First-principles data

According to rev-vdW-DF2, MoCl5 adsorbed on bare Ir(111) (coverage 0.98 per nm², intact) has a length of the shortest adsorbate-to-surface Mo-Ir bond of 2.50 Å.